First-principles data

According to EAM (force field), TiCo2PtAl2 (space group Amm2) (remark: doubtful: it relaxed to a cell whose proportions differ from the given one's by over 8%) has a softest optical mode frequency at q = 0 (negative if unstable) of -74.71 1/cm.